Simulation summary

Crystal & Space group & System & Theory & Computed widest gap in the density of states around E$_{F}$ [eV] & Computed HOMO-LUMO gap [eV] & experiment \\
\hline
rhombohedral lanthanum gallate & No. 167 & Be substitutional on Ga, 1-in-6 replacement & evGW0@r2SCAN & 3.660 & 1.915 & undoped LaGaO3 (orthorhombic perovskite, Pnma): band gap = 4.4 eV \\
Pb$_{6}$S$_{4}$SeTe & No. 8 & P substitutional on S (site 4 of 4), 1-in-12 replacement & HSE06 & 1.258 & 0.000 & - \\